Computed values

With rev-vdW-DF2, we obtain for IrF₆ adsorbed on an IrSi(011) slab (axes b < a < c), Si-terminated and precovered with 5.1 F per nm² (1.57 nm² cell) (remark: an adsorbed state may be short-lived) a shortest F–Si bond length between adsorbate and surface of 1.74 Å and a d_max(Ir-F) within the adsorbate of 2.08 Å.
With r2SCAN on r2SCAN+rVV10 geometries, we obtain for a C atom (in C6H14N; bonded to 3 H and C; one of 4 alike) of the adsorbed product of the step SiH3(NiPr2) → SiH3* + NiPr2* on bare Ge(100), with buckled dimers (p(2×2)) (coverage 0.78 per nm²) (remark: the product may have lower forms) a Bader atomic charge q(C) in the electronic ground state of 0.10 e, a Bader charge on core-ionised C, counting the hole's positive charge of -1.12 e, a gain in QTAIM electron population of the adsorbate due to the core hole (exaggerates the charge transfer) of 0.15 and a range of initial-state C 1s core-level shifts among like atoms (max − min) of 0.20 eV.
With RPBE on r2SCAN+rVV10 geometries, we obtain for one Pb atom on free-standing monolayer 1H-MoSe2 with two neighbouring empty Se columns (remark: not checked against measurements; leaving the opening costs more) an activation energy for penetration of the sheet from the site where it lands of 2.30 eV.
With HSE06 ΔSCF, we obtain for a Si atom (bonded to 1 O at 1.78 Å and 2 Si at 2.36 to 2.37 Å; 0.0 Å from the defect's centre; 0.3 Å into the Si from the interface) at a Si dangling bond (backed by two Si and one O) (charge -1; 0.3 Å into the Si from the interface) in a stack of HfSiO₄/Si(001) stack (remark: atoms' shifts narrowly missed their lab check; one small model of the interface; the frozen core made Si's shifts 12% too large in test molecules) a ΔEB(Si 2p) referenced to the mean EB inside the Si without the defect of -0.50 eV.
With LAK on r2SCAN geometries, we obtain for an O atom (bonded to 2 Ga and 1 Zn at 1.83 to 2.11 Å) in a-GaZnO (Ga:Zn = 5:1) (defect-free, quenched sample 3) (remark: such values missed their lab check; a learned potential made the glass) a ¹⁷O QCC (C_Q) of 4.39 MHz.
Calculations on a Ga atom (bonded to 5 O; to 4 O without the defect; 2.53 Å from the defect) at an O vacancy with one H 4.1 Å away (charge -1; as H on metal; the missing O was bonded to 2 Ga and 1 Zn; the metals nearest to the vacant site are Zn at 1.3 Å, Ga at 1.4 Å, Ga at 2.5 Å, Ga at 3.3 Å and Ga at 3.7 Å) in a-GaZnO (Ga:Zn = 2:1) with DFT (r2SCAN) (remark: such values missed their lab check; a learned potential made the glass; metals trap two of the electrons; includes a lasting rearrangement of the glass) yield a quadrupole interaction constant C_Q of the ⁷¹Ga nucleus of 6.9 MHz and a ηQ of 0.87.
Calculations on SiH₂I₂* → SiHI₂* + H* on Si-terminated PtSi(011) (b < a < c) with 15.8 Si nm⁻² preadsorbed (1.58 nm² cell) with harmonic transition-state theory on RPBE//rev-vdW-DF2 (remark: the search may have missed a lower arrangement of the layer; the reactant is unbound in this method, so this means little) yield a log₁₀ of the forward rate constant kf (s⁻¹) at 200 °C of 7.5, a log₁₀ of the forward rate constant kf (s⁻¹) at 300 °C of 8.3 and a log₁₀ of the forward rate constant kf (s⁻¹) at 400 °C of 9.0.
Calculations on the reaction SiCH3* + H* → CH4* + Si* on Sc/Si-terminated ScSi(010) (axes c < a < b) with RPBE//rev-vdW-DF2 (remark: only an estimate, as no saddle converged) yield a reaction barrier referenced to the separately adsorbed reactants of 1.08 eV.
Calculations on gaseous Ti(iPr-amd)(C5Me5)(Et) (from the crystal with space group P21/c, 8 formula units per primitive cell) with rev-vdW-DF2 yield a total dipole moment of 2.08 D, a mean distance between bonded titanium and nitrogen atoms of 2.074 Å and a mean distance between bonded titanium and carbon atoms of 2.342 Å.
Calculations on the F_Ni–O_Ni defect pair, with both F and O off-center, in nickel monoaluminide (NiAl) [Pm3̄m] (CsCl type structure, 108-site supercell, 2.57 Å apart, on lattice sites 2.86 Å apart, sharing no host neighbours, F beside 4 Al, O beside 4 Al and 1 Ni) with RPBE on rescaled r2SCAN geometries (remark: not checked against measurements; may include binding to the vacancies beside the guests; the interaction reaches far, so further shells and periodic images may matter) yield a binding energy (positive for attraction) of 0.989 eV.
With HSE06 ΔSCF on r2SCAN+rVV10 geometries, we obtain for an O atom (bonded to C, and to Al of the surface) of intact adsorbed hexafluoroacetylacetone (enol) on clean AlN(101̄0) (coverage 1.08 per nm²) (remark: not checked against measurements; at best metastable, as a reacted form is lower) a ΔEB(O 1s) vs. O bonded to C in gas-phase Hhfac of -2.21 eV.
Calculations on the reaction Hf(CH3O)(MeCp)2(CH3)(NH2)* → Hf(CH3O)(MeCp)2(CH3)(NH)* + H* on Hf/N-terminated HfN(100) with RPBE//rev-vdW-DF2 (remark: this method puts whole depositions too far uphill) yield a ΔE_rxn (species adsorbed separately) of -0.44 eV.
With DD-PBE0 on HSE06 geometries, we obtain for Ca on Ga's site in β-Ga2O3 [C2/m] (charge +1, spin 1, on the Ga site with 6 O at a mean 2.00 Å, about C1 symmetry, nucleus: O with 2 Ga at 1.88 Å and 1 Ca at 2.24 Å, 3.45 Å from the atom with the most spin) a ¹⁷O Fermi contact term of -40.9 MHz, an anisotropic ¹⁷O hyperfine coupling constant b (A∥ = a + 2b) of -45.9 MHz, a ¹⁷O CQ of -7.86 MHz and a net spin within the atom's Voronoi cell of 0.577 electrons.
Calculations on an O atom (bonded to 3 Zn; to 4 Zn without the defect; 3.80 Å from the defect) at an O vacancy (charge 0; the missing O was bonded to 4 Zn; nearest metals Zn at 1.5 Å, Zn at 1.8 Å, Zn at 1.9 Å, Zn at 2.5 Å and Zn at 3.3 Å) in a-GaZnO (Ga:Zn = 1:5) with LAK on r2SCAN geometries (remark: such values missed their lab check; a learned potential made the glass) yield a ¹⁷O QCC (C_Q) of -1.76 MHz.
Calculations on interstitial Pt in cubic SrTiO3 [Pm-3m] with r2SCAN with HSE06 band edges (remark: a lower state may be missing; a charge may not be stable) yield a ZPL energy for electron capture by the +3 charge state of 2.69 eV, a Franck–Condon shift for electron capture at charge +3 of 0.84 eV, a mean phonon energy ħω for electron capture at q = +3 of 75 meV, a S (Huang–Rhys, lower bound) for e⁻ capture at q = +3 of 11.2, a classical barrier height Eb for radiationless electron capture at defect charge +3 of 1.01 eV and an emission linewidth at room temperature for electron capture by the +3 charge state of 0.63 eV.
Calculations on the reaction Ta-N + HBr → Ta-Br + H-N of one molecule with one Ta-N bond in Ta₃N₅ (amorphous) (at one 1.94 Å bond picked for a low product, with the attacked Ta bonded to 5 N, and the leaving N to 3 Ta at angles of 100° and 102° to the bond) with r2SCAN on r2SCAN+rVV10 geometries (remark: the same calculation in r2SCAN+rVV10 missed its lab check on reaction energies; a learned potential made the glass; other bonds change too; the search is unsure in glasses with a metal; the molecule falls apart with no barrier; the attacked bond doesn't fully break) yield an energy of reaction from the separated gas molecule and glass, negative when energetically favored of -0.12 eV.
With r2SCAN+rVV10, we obtain for a free-standing SnO₂(101) thin film (rutile, P42/mnm, 2 cation layers) (bare) (remark: not checked against measurements) an effective co-ordination number of cation layer 1, counting inwards from each face and averaging the two of 4.8.
With r2SCAN+rVV10//rev-vdW-DF2, we obtain for the reaction Ni(dmap)2* → Ni(dmap)* + dmap* on Ni/Si-terminated NiSi(111) precovered with 2.6 N(CH3)2 per nm² (1.54 nm² cell, dmap: 1-dimethylamino-2-propoxide) (remark: the same calculation in rev-vdW-DF2 missed its lab check on clean surfaces' barriers; the layer rearranges into a higher form than its reference, and a lower one may exist) an activation energy from the adsorbed reactant of 0.30 eV.
Calculations on the F–Y complex (Fᵢ–Y_Zr) in baddeleyite (zirconium oxide) (charge -2) with DFT (r2SCAN) yield a mean Bader charge on 2 O atoms at 2.0 Å from the defect centre of -1.29 e, a Bader effective charge of an individual O atom at a distance of 2.5 Å from the defect center of -1.38 e, a Bader effective charge of an individual O atom at a distance of 2.7 Å from the defect center of -1.31 e, a Bader effective charge of an individual Zr atom at a distance of 2.8 Å from the defect center of 2.65 e, a Bader charge on a single O atom at 3.0 Å from the defect centre, the lower of 2 distinct values there of -1.37 e and a mean Bader charge on the 2 O atoms in the higher-valued of 2 groups at 3.0 Å from the defect centre of -1.30 e.
Calculations on an ordered monolayer of the thiol C6H6S (R-SH → RS* + ½ H2, R = phenyl) on bare Ti(0001) surface (3.85 molecules per nm², 2 per cell) with r2SCAN+rVV10 on rev-vdW-DF2 geometries (remark: not checked against measurements; r2SCAN+rVV10's magnetism here may be an artefact) yield a work function of the unfunctionalized surface of 4.63 eV.
Calculations on the gas-phase dissociative ionization e⁻ + CrO2Et2 → Cr(O)Et2⁺ (rearranged) + O + 2 e⁻ with ωB97M-V//ωB97X-D3(BJ) (remark: not checked against measurements; unsure, as CCSD(T) disagrees; the double hybrid and the other functionals disagree) yield a minimum energy thermochemically required for the reaction at 0 K of 12.13 eV.
Calculations on polar orthorhombic (Pca21) ZrO2 with In on 6.25% of the cation sites and compensating vacancies on 1.56% of the O sites ((111) film at -2% biaxial strain, one quasi-random Zr30In2O63 cell, uniform polarization reversal through the tetragonal structure) with r2SCAN+rVV10 yield a mean anion displacement between the two polarization states, relative to the cations of 0.558 Å and a path-averaged dynamical charge of the anion of -1.98 e.
Calculations on a Si atom (bonded to 3 N at 1.76 to 1.78 Å; 1.8 Å from the defect's centre; 6.5 Å into the amorphous Si3N4 from the interface) at an N vacancy (charge -3; 6.2 Å into the amorphous Si3N4 from the interface) in a stack of SiO2 on Si3N4 with hybrid DFT (HSE06) (remark: one small model of the interface; not converged with the cell's size) yield a ground-state intrinsic atomic orbital (IAO) charge on the silicon atom of 0.86 e.
Calculations on F on N's site next to Mn on Ga's site in wurtzite GaN [P63mc] (charge -1, spin 5/2, about C1 symmetry, nucleus: Ga with 3 N at 2.00 to 2.06 Å, 3.08 Å from the atom with the most spin) with DD-PBE0 on HSE06 geometries yield a ⁶⁹Ga quadrupole coupling constant of -23.4 MHz and a net spin within the atom's Voronoi cell of 0.007 electrons.
With BEEF-vdW on rev-vdW-DF2 geometries, we obtain for an ordered monolayer of the aminosilane C15H35NSi (O-H* + R-SiMe2(NMe2) → O-SiMe2R* + HNMe2, R = undecyl) on OH-terminated 4H-SiC(0001), one OH per outermost Si atom (remark: not checked against measurements; on the hexagonally stacked one of this polytype's two terraces; a small difference, which magnifies errors) a differential reaction energy per molecule from 2.04 to 2.44 molecules/nm² (negative = favorable) of 1.0 eV.
Calculations on Ag migration by the vacancy mechanism in Ni [Fm-3m] (path: the lowest for long-range travel, on Ni's site, paired with a vacancy of Ni) with DFT (PBEsol) (remark: the same calculation in RPBE missed its lab check) yield a migration volume ΔVm = ∂Em/∂P of 1.6 Å³, a biaxial strain sensitivity of the activation energy for migration, (111) plane, tension positive, signed minimum over orientations of -44 meV/%, a strain derivative of the migration barrier for biaxial strain in the (111) plane (tensile positive), maximum over orientations of -21 meV/%, a lowest (signed) strain coefficient of the migration energy among orientations, under uniaxial tension along [100] of -90 meV/% and a (∂Em/∂ε)_max over orientations, uniaxial stress along [100], tension positive of 48 meV/%.
Calculations on Mo(C₆H₆)₂* → Mo(C₆H₆)* + C₆H₆* on tetragonal MoSi₂(112) (Si-terminated) with 4.8 H/nm² preadsorbed (1.65 nm² cell) with harmonic transition-state theory on RPBE//rev-vdW-DF2 (remark: the path may rise further; only an estimate, as no saddle converged; may be too fast, as any rise to the separated fragments isn't counted) yield a log₁₀ of the forward rate constant kf (s⁻¹) at 200 °C of -10.8, a log₁₀ of the forward rate constant kf (s⁻¹) at 300 °C of -6.8, a log₁₀ of the forward rate constant kf (s⁻¹) at 400 °C of -3.9 and a log₁₀ of the reaction probability per gas-surface collision at 300 °C, without blocking by the layer of -23.3.
With r2SCAN with half a core hole, we obtain for an O atom (neighbours In at 2.01 Å (which has 5 O), In at 2.08 Å (5 O), In at 2.09 Å (5 O); 2.44 Å from the defect) at an O vacancy (charge +2; the missing O was bonded to 3 In; nearest metals In at 2.1 Å, In at 2.2 Å, In at 2.4 Å, In at 2.8 Å and In at 3.3 Å) in a-In₂O₃ (remark: such values missed their lab check; a learned potential made the glass) an oxygen K-edge absorption threshold shift ΔE relative to the same atom in the absence of the defect of 0.06 eV and a change in oxygen K-edge X-ray absorption centroid energy from that of the same atom without the defect of -0.16 eV.
With rev-vdW-DF2//r2SCAN+rVV10, we obtain for the reaction O-H* + Si2Cl6 → O-Si(SiCl3)Cl2* + HCl (first ligand exchange; SiCl3 = trichlorosilyl) on hydroxylated anatase TiO2(001), with 4.7 terminal OH per nm² (1.28 nm² cell) (remark: r2SCAN+rVV10 missed its lab check on barriers; other bonds change too; the saddle may be that of another motion) a forward barrier from an intermediate state of 0.46 eV, a TS energy vs. separated reactants of -0.02 eV and an activation energy of the reverse reaction starting from an intermediate of 0.47 eV.
With r2SCAN on r2SCAN+rVV10 geometries, we obtain for one Xe atom in TiSi₂O₆ (amorphous) (remark: not checked against measurements; a learned potential made the glass; in some cells counted from a lower form of the glass) a solution energy E_sol at the lowest-energy site (gas-phase reference, negative = bound, median over 5 simulation cells) of 0.14 eV.
Calculations on tetragonal (P42/nmc) Hf0.5Zr0.5O2 with Ga on 12.5% of the cation sites and compensating vacancies on 3.12% of the O sites (clamped to the polar phase's (001) plane at -2% biaxial strain, in its own lowest orientation, one quasi-random Hf14Zr14Ga4O62 cell) with r2SCAN+rVV10 (remark: this method missed its lab check; the tetragonal cell is distorted, and is tetragonal only on average) yield an energy relative to the polar orthorhombic Pca2_1 film of -43.6 meV per formula unit.
Calculations on an O vacancy with 2 F added, near the interface between amorphous HfO₂ and the amorphous SiO₂ beneath it (model 2) (1.0 Å into the amorphous HfO2 from interface 1) with hybrid DFT (HSE06) (remark: one site in one model; a lower structure may be missing; not checked against measurements) yield a reaction energy of passivation with F₂ as the atomic reservoir, EF at midgap of amorphous HfO₂ (negative if exothermic) of -8.54 eV and an energy of the passivation reaction with 2 HF that releases H₂ (negative = exothermic), EF at midgap of amorphous HfO₂ of -2.73 eV.